Sc4As3S in Pm-3m / phonons alone in r²SCAN, at 300 K / electronic mean free path ℓ at room temperature from r²SCAN, with any spin–orbit coupling correction included 12.9 nm / intrinsic (phonon-limited) resistivity ρ at room temperature 19.27 uOhm cm
RhMg2Er2 in I4/mmm / phonons alone in r²SCAN, at 300 K / electronic mean free path ℓ at room temperature from r²SCAN, with any spin–orbit coupling correction included 9.8 nm / r2SCAN electron-phonon resistivity at room temperature, SOC-corrected where applicable 16.79 uOhm cm
In4SbSe3 in I4/mmm / the Boltzmann equation for a metal (on r²SCAN's electron-phonon coupling, with PBEsol's spin-orbit correction) / electronic mean free path ℓ at room temperature from r²SCAN, with any spin–orbit coupling correction included 5.0 nm / r2SCAN electron-phonon resistivity at room temperature, SOC-corrected where applicable 34.15 uOhm cm / r2SCAN resistivity of a square wire of width 8 nm at room temperature, including any spin-orbit correction 49.9 uOhm cm / Drude scattering time τ at room temperature 4.87 fs / ratio of worst-direction to best-direction resistivity in r2SCAN, after any SOC correction 1.06 / phonon-limited resistivity at room temperature along the most conductive direction (r2SCAN, with any spin-orbit correction) 33.55 uOhm cm
La3SnO in Pm-3m / the Boltzmann equation for a metal (on r²SCAN's electron-phonon coupling, with PBEsol's spin-orbit correction) / electronic mean free path ℓ at room temperature from r²SCAN, with any spin–orbit coupling correction included 2.7 nm / intrinsic (phonon-limited) resistivity ρ at room temperature 44.67 uOhm cm / r2SCAN resistivity of a square wire of width 8 nm at room temperature, including any spin-orbit correction 53.7 uOhm cm / r2SCAN Drude scattering time τ of electrons at room temperature, including any SOC correction 5.0 fs / ratio of worst-direction to best-direction resistivity in r2SCAN, after any SOC correction 1.00 / phonon-limited resistivity at room temperature along the most conductive direction (r2SCAN, with any spin-orbit correction) 44.67 uOhm cm
Au3Pd in I4/mmm / the Boltzmann equation for a metal (on r²SCAN's electron-phonon coupling, with PBEsol's spin-orbit correction) / electronic mean free path ℓ at room temperature from r²SCAN, with any spin–orbit coupling correction included 41.6 nm / intrinsic (phonon-limited) resistivity ρ at room temperature 2.73 uOhm cm / r2SCAN resistivity of a square wire of width 8 nm at room temperature, including any spin-orbit correction 18.3 uOhm cm / r2SCAN Drude scattering time τ of electrons at room temperature, including any SOC correction 38.4 fs / ratio of worst-direction to best-direction resistivity in r2SCAN, after any SOC correction 1.13 / phonon-limited resistivity at room temperature along the most conductive direction (r2SCAN, with any spin-orbit correction) 2.53 uOhm cm
Zr4Zn2O in C2/m / phonons alone in r²SCAN, at 300 K / electronic mean free path ℓ at room temperature from r²SCAN, with any spin–orbit coupling correction included 1.8 nm / intrinsic (phonon-limited) resistivity ρ at room temperature 84.45 uOhm cm
TaW in Cmmm / the Boltzmann equation for a metal (on r²SCAN's electron-phonon coupling, with PBEsol's spin-orbit correction) / electronic mean free path ℓ at room temperature from r²SCAN, with any spin–orbit coupling correction included 9.6 nm / r2SCAN electron-phonon resistivity at room temperature, SOC-corrected where applicable 8.16 uOhm cm / r2SCAN resistivity of a square wire of width 8 nm at room temperature, including any spin-orbit correction 15.4 uOhm cm / r2SCAN Drude scattering time τ of electrons at room temperature, including any SOC correction 10.7 fs / electrical resistivity anisotropy ratio (max/min) 1.02 / smallest principal value of the phonon-limited resistivity tensor at room temperature 8.08 uOhm cm
CuNbGe in P4/nmm / phonons alone in r²SCAN, at 300 K / electronic mean free path ℓ at room temperature from r²SCAN, with any spin–orbit coupling correction included 14.8 nm / r2SCAN electron-phonon resistivity at room temperature, SOC-corrected where applicable 28.34 uOhm cm
Hf3InN2 in P63/mmc / the Boltzmann equation for a metal (on r²SCAN's electron-phonon coupling, with PBEsol's spin-orbit correction) / electronic mean free path ℓ at room temperature from r²SCAN, with any spin–orbit coupling correction included 3.6 nm / r2SCAN electron-phonon resistivity at room temperature, SOC-corrected where applicable 67.57 uOhm cm / r2SCAN resistivity of a square wire of width 8 nm at room temperature, including any spin-orbit correction 87.6 uOhm cm / r2SCAN Drude scattering time τ of electrons at room temperature, including any SOC correction 8.7 fs / ratio of worst-direction to best-direction resistivity in r2SCAN, after any SOC correction 1.08 / phonon-limited resistivity at room temperature along the most conductive direction (r2SCAN, with any spin-orbit correction) 65.90 uOhm cm
NbS (niobium monosulfide) in P-6m2 / phonons alone in r²SCAN, at 300 K / electronic mean free path ℓ at room temperature from r²SCAN, with any spin–orbit coupling correction included 4.6 nm / r2SCAN electron-phonon resistivity at room temperature, SOC-corrected where applicable 18.49 uOhm cm
L12 Ir3Ti in Pm-3m / the Boltzmann equation for a metal (on r²SCAN's electron-phonon coupling, with PBEsol's spin-orbit correction) / electronic mean free path ℓ at room temperature from r²SCAN, with any spin–orbit coupling correction included 7.2 nm / r2SCAN electron-phonon resistivity at room temperature, SOC-corrected where applicable 14.54 uOhm cm / r2SCAN resistivity of a square wire of width 8 nm at room temperature, including any spin-orbit correction 25.8 uOhm cm / r2SCAN Drude scattering time τ of electrons at room temperature, including any SOC correction 11.0 fs / ratio of worst-direction to best-direction resistivity in r2SCAN, after any SOC correction 1.00 / phonon-limited resistivity at room temperature along the most conductive direction (r2SCAN, with any spin-orbit correction) 14.54 uOhm cm
Sn2Ni2Mg in Pmmn / the Boltzmann equation for a metal (on r²SCAN's electron-phonon coupling, with PBEsol's spin-orbit correction) / electronic mean free path ℓ at room temperature from r²SCAN, with any spin–orbit coupling correction included 13.4 nm / intrinsic (phonon-limited) resistivity ρ at room temperature 11.83 uOhm cm / r2SCAN resistivity of a square wire of width 8 nm at room temperature, including any spin-orbit correction 21.0 uOhm cm / r2SCAN Drude scattering time τ of electrons at room temperature, including any SOC correction 15.8 fs / ratio of worst-direction to best-direction resistivity in r2SCAN, after any SOC correction 2.17 / phonon-limited resistivity at room temperature along the most conductive direction (r2SCAN, with any spin-orbit correction) 9.56 uOhm cm
Ga4Cu2Li in P4/mmm / phonons alone in r²SCAN, at 300 K / electronic mean free path ℓ at room temperature from r²SCAN, with any spin–orbit coupling correction included 13.1 nm / r2SCAN electron-phonon resistivity at room temperature, SOC-corrected where applicable 8.08 uOhm cm
Sc4GeTe3 in I4/mmm / the Boltzmann equation for a metal (on r²SCAN's electron-phonon coupling, with PBEsol's spin-orbit correction) / electronic mean free path ℓ at room temperature from r²SCAN, with any spin–orbit coupling correction included 6.3 nm / r2SCAN electron-phonon resistivity at room temperature, SOC-corrected where applicable 32.51 uOhm cm / r2SCAN resistivity of a square wire of width 8 nm at room temperature, including any spin-orbit correction 38.5 uOhm cm / r2SCAN Drude scattering time τ of electrons at room temperature, including any SOC correction 11.8 fs / electrical resistivity anisotropy ratio (max/min) 2.10 / smallest principal value of the phonon-limited resistivity tensor at room temperature 26.82 uOhm cm
V2TiC2 in Immm / phonons alone in r²SCAN, at 300 K / electronic mean free path ℓ at room temperature from r²SCAN, with any spin–orbit coupling correction included 9.8 nm / intrinsic (phonon-limited) resistivity ρ at room temperature 17.01 uOhm cm
ZnRh4Sc3 in R-3m / phonons alone in r²SCAN, at 300 K / electronic mean free path ℓ at room temperature from r²SCAN, with any spin–orbit coupling correction included 26.9 nm / intrinsic (phonon-limited) resistivity ρ at room temperature 6.70 uOhm cm
Ga5Ta2 in P4/mbm / the Boltzmann equation for a metal (on r²SCAN's electron-phonon coupling, with PBEsol's spin-orbit correction) / electronic mean free path ℓ at room temperature from r²SCAN, with any spin–orbit coupling correction included 3.5 nm / r2SCAN electron-phonon resistivity at room temperature, SOC-corrected where applicable 77.71 uOhm cm / r2SCAN resistivity of a square wire of width 8 nm at room temperature, including any spin-orbit correction 80.5 uOhm cm / r2SCAN Drude scattering time τ of electrons at room temperature, including any SOC correction 5.7 fs / electrical resistivity anisotropy ratio (max/min) 1.58 / smallest principal value of the phonon-limited resistivity tensor at room temperature 58.68 uOhm cm
Al3ZnMg2 in R-3m / phonons alone in r²SCAN, at 300 K / electronic mean free path ℓ at room temperature from r²SCAN, with any spin–orbit coupling correction included 9.4 nm / intrinsic (phonon-limited) resistivity ρ at room temperature 8.66 uOhm cm
CuSb in P63/mmc / the Boltzmann equation for a metal (on r²SCAN's electron-phonon coupling, with PBEsol's spin-orbit correction) / electronic mean free path ℓ at room temperature from r²SCAN, with any spin–orbit coupling correction included 6.8 nm / r2SCAN electron-phonon resistivity at room temperature, SOC-corrected where applicable 14.67 uOhm cm / r2SCAN resistivity of a square wire of width 8 nm at room temperature, including any spin-orbit correction 26.6 uOhm cm / r2SCAN Drude scattering time τ of electrons at room temperature, including any SOC correction 6.2 fs / electrical resistivity anisotropy ratio (max/min) 1.04 / smallest principal value of the phonon-limited resistivity tensor at room temperature 14.27 uOhm cm
Ti2HgN in P63/mmc / the Boltzmann equation for a metal (on r²SCAN's electron-phonon coupling, with PBEsol's spin-orbit correction) / electronic mean free path ℓ at room temperature from r²SCAN, with any spin–orbit coupling correction included 7.5 nm / intrinsic (phonon-limited) resistivity ρ at room temperature 20.67 uOhm cm / r2SCAN resistivity of a square wire of width 8 nm at room temperature, including any spin-orbit correction 30.5 uOhm cm / r2SCAN Drude scattering time τ of electrons at room temperature, including any SOC correction 14.7 fs / ratio of worst-direction to best-direction resistivity in r2SCAN, after any SOC correction 1.69 / phonon-limited resistivity at room temperature along the most conductive direction (r2SCAN, with any spin-orbit correction) 17.86 uOhm cm
La8Ge5S in I-4 / phonons alone in r²SCAN, at 300 K / electronic mean free path ℓ at room temperature from r²SCAN, with any spin–orbit coupling correction included 1.1 nm / r2SCAN electron-phonon resistivity at room temperature, SOC-corrected where applicable 350.05 uOhm cm
CuTi2 in I4/mmm / phonons alone in r²SCAN, at 300 K / electronic mean free path ℓ at room temperature from r²SCAN, with any spin–orbit coupling correction included 7.2 nm / r2SCAN electron-phonon resistivity at room temperature, SOC-corrected where applicable 26.83 uOhm cm
Ta3ZrC4 in I4/mmm / the Boltzmann equation for a metal (on r²SCAN's electron-phonon coupling, with PBEsol's spin-orbit correction) / electronic mean free path ℓ at room temperature from r²SCAN, with any spin–orbit coupling correction included 4.1 nm / r2SCAN electron-phonon resistivity at room temperature, SOC-corrected where applicable 22.73 uOhm cm / r2SCAN resistivity of a square wire of width 8 nm at room temperature, including any spin-orbit correction 27.4 uOhm cm / Drude scattering time τ at room temperature 4.4 fs / ratio of worst-direction to best-direction resistivity in r2SCAN, after any SOC correction 1.11 / phonon-limited resistivity at room temperature along the most conductive direction (r2SCAN, with any spin-orbit correction) 21.95 uOhm cm
PdTa in P4/nmm / the Boltzmann equation for a metal (on r²SCAN's electron-phonon coupling, with PBEsol's spin-orbit correction) / electronic mean free path ℓ at room temperature from r²SCAN, with any spin–orbit coupling correction included 8.9 nm / r2SCAN electron-phonon resistivity at room temperature, SOC-corrected where applicable 14.82 uOhm cm / r2SCAN resistivity of a square wire of width 8 nm at room temperature, including any spin-orbit correction 24.2 uOhm cm / r2SCAN Drude scattering time τ of electrons at room temperature, including any SOC correction 14.1 fs / ratio of worst-direction to best-direction resistivity in r2SCAN, after any SOC correction 2.25 / phonon-limited resistivity at room temperature along the most conductive direction (r2SCAN, with any spin-orbit correction) 12.08 uOhm cm